Task: estimate the PET-MAD corrected by r²SCAN, by classical dynamics result for Al$_2$GeLi$_6$O$_8$ in P$\bar{1}$ (element: Li, temperature: 600, vacancies: 2).
Answer: log10 of Li's tracer diffusion coefficient (or its upper limit) at 600 K with 2% of its sites empty, in dynamics under a potential corrected by DFT -6.06 cm²/s, log ionic conductivity of Li (or its upper limit) at 600 K with 2% of its sites empty -0.55 log₁₀ of S/cm and activation energy of Li's diffusion with 2% of its sites empty, in dynamics under a potential corrected by DFT 0.32 eV